DFT results

Within transition-state theory on HSE06-D3(BJ)//r2SCAN+rVV10, the reaction O-H* + SbI3 → O-SbI2* + HI (first ligand exchange) on α-cristobalite SiO₂(101) surface with a single-silanol density of 4.9 nm⁻² (lateral cell area of 1.63 nm²) (remark: r2SCAN+rVV10 missed its lab check on barriers; a higher saddle may lie on the way; the products lie above the transition state) is found to have a log10 of the surface reaction rate constant in s⁻¹, starting from the adsorbed state, at 400 °C of 5.5.

Within r2SCAN, cleavage along a (100) plane doped with Mo at Cu sites in cubic Cu in #225 (3.92 Mo atoms/nm² (1 per 4 primitive surface cells), charge-neutral supercell, cleaved between atomic layers 1.79 Å apart) is found to have a maximum local magnetic moment at large rigid separation of 1.96 μB.

An O atom (bonded to 1 In and 3 Zn at 1.93 to 2.16 Å) (the higher in coupling of 2 such) in amorphous oxide with a metal composition of In:Ga:Zn = 5:1:6 (defect-free, melt-quenched sample 6) was studied in r2SCAN with semicore states (remark: such values missed their lab check; a learned potential made the glass), where its ¹⁷O quadrupolar coupling constant C_Q equals 2.51 MHz.

Within transition-state theory on rev-vdW-DF2//r2SCAN+rVV10, the reaction N-H* + Co(iPr-amd)2 → N-Co(iPr-amd)* + HiPr-amd (first ligand exchange; iPr-amd = N,N'-diisopropylacetamidinato) on β-Si₃N₄(0001) bearing 6.0 NH₂ groups and 6.0 NH groups per nm² (lateral cell area of 1.50 nm²) (remark: r2SCAN+rVV10 missed its lab check on barriers; a higher saddle may lie on the way; the products lie above the transition state) is found to have a log10 of the surface reaction rate constant in s⁻¹, starting from the adsorbed state, at 100 °C of 3.3, a log10 of the surface reaction rate constant in s⁻¹, starting from the adsorbed state, at 200 °C of 5.2, a log10 of the surface reaction rate constant in s⁻¹, starting from the adsorbed state, at 300 °C of 6.3 and a log10 of the surface reaction rate constant in s⁻¹, starting from the adsorbed state, at 400 °C of 7.2.

Indium-site tantalum (TaIn) in cubic ordered In₀.₂₅Al₀.₇₅P in #215 (alloy with ordered site occupancies) was studied in DD-RSH-CAM, where its nearest-neighbour Ta–P distance, charge state +2 equals 2.40 angstrom, its off-center distance of the Ta dopant, charge state +2 equals 0.02 angstrom, its nearest-neighbour Ta–P distance, charge state +1 equals 2.42 angstrom, its off-center distance of the Ta dopant, charge state +1 equals 0.02 angstrom, its nearest-neighbour Ta–P distance, charge state 0 equals 2.44 angstrom and its off-center distance of the Ta dopant, charge state 0 equals 0.01 angstrom.

An ordered monolayer of the thiol C18H38S (R-SH → RS* + ½ H2, R = octadecyl) on bare W₂N(001) crystallizing in the tetragonal β-Mo₂N type was studied in rev-vdW-DF2 (remark: not checked against measurements; the uncoated surface has a lower, rebuilt form; a small difference, which magnifies errors), where its ΔE per added molecule (3.64 → 5.46 molecules/nm², ΔE < 0 favorable) equals -3.4 eV.

Within optB86b-vdW, a bilayer of GaSe-type GaInS2 (S-Ga-In-S from the bottom) on PtSe2 in AbC AccA stacking (sites lettered from the bottom, anions in capitals, strained to a common lattice) (remark: not checked against measurements) is found to have a VB edge position relative to E_vac on the upper side of -5.963 eV and an E_CBM w.r.t. the vacuum above the top surface of -4.705 eV.

Antisite mixing between the sublattices of tetragonal Ru₂Al₃ in #139 (chemical long-range order 0.75 (1 ordered, 0 random), spin-polarized from a ferromagnetic start) was studied in PBEsol (remark: relaxed without spin), where its d_min(Ru–Ru) equals 2.52 angstrom, its minimum Ru–Al nearest-neighbor distance equals 2.40 angstrom and its d_min(Al–Al) equals 2.55 angstrom.